DFT results

perovskite KTO by r2SCAN with the gap of HSE06, with independent particles -> highest principal long-wave refractive index 2.11, energy of the single oscillator that stands for its dispersion 7.8 eV
Al4FeRh3 (111) (P4/mmm) by r2SCAN -> surface energy 2.26 J/m2
PbPdF6 (R-3) by r2SCAN -> volume 15.4 Å³/atom
chalcopyrite magnesium germanium phosphide, temperature: 300, grain: 20, mass of: Ge, mass: 118.7 by Boltzmann equation in r2SCAN, with Ge's mass set to 118.7 -> share of the lattice thermal conductivity that is tunnelling between modes at 300 K by the Boltzmann equation in r2SCAN, with one element's mass changed 1.00 %, share of the heat-carrying phonons' scattering that is by four-phonon collisions at 300 K by the Boltzmann equation in r2SCAN, with one element's mass changed 6.0 %, free path beyond which half of the heat is carried at 300 K by the Boltzmann equation in r2SCAN, with one element's mass changed 220.0 nm, lattice thermal conductivity along a at 300 K by the Boltzmann equation in r2SCAN, with one element's mass changed 18.83 W/(m K), lattice thermal conductivity along b at 300 K by the Boltzmann equation in r2SCAN, with one element's mass changed 18.83 W/(m K), lattice thermal conductivity along c at 300 K by the Boltzmann equation in r2SCAN, with one element's mass changed 22.16 W/(m K)
NbO6Ti2 (21-31) (P-31m) by r2SCAN -> work function 4.32 eV
B2NbO6Rb (Pmn2_1) by r2SCAN+rVV10 -> bulk modulus 53 GPa
Cd2HgMgSe4 (I-42m) by r2SCAN -> bulk modulus 50 GPa
B1 lithium chloride, temperature: 900, bands: hse06, doping: 21 by r2SCAN's bands fitted to HSE06's (with spin-orbit coupling) -> band gap of the bands used, in HSE06 with spin-orbit coupling, negative for an overlap 7.74 eV
OSb2Se2 (100) (C2/m) by r2SCAN+rVV10 -> ionization energy 5.27 eV
PbSb2Te4 (R-3m), temperature: 300 by r2SCAN+rVV10 -> lattice thermal conductivity along c at 300 K by the Boltzmann equation in r2SCAN 0.56 W/(m K)
GaNaTe4Zn2 (110) (I-42m) by r2SCAN+rVV10 -> surface energy 0.35 J/m2
SnSrZn (P6_3/mmc) by r2SCAN -> transmittance of daylight through a film 10 nm thick 24 %, plasmonic quality −ε1/ε2 at 800 nm 0.00, reflectance at 800 nm 52 %, contrast of the reflectance between polarisations at 800 nm 5 points
Ag5Au3 (Cmmm) by Meep, on r2SCAN -> wire-grid extinction ratio at 193 nm 9.7 dB, wire-grid transmittance at 193 nm 23 %
Cu2SiTe3 (Cc) by r2SCAN -> lattice thermal conductivity in its best direction at 300 K by the Boltzmann equation in r2SCAN 6.49 W/(m K)
RbS8Sb5 (Cm) by r2SCAN+rVV10 -> net moment 0.00 μB/atom
N3VZn2 (Cmc2_1) by Slack's formula on r2SCAN's elastic constants -> lattice thermal conductivity at 300 K by Slack's formula 6.1 W/(m K)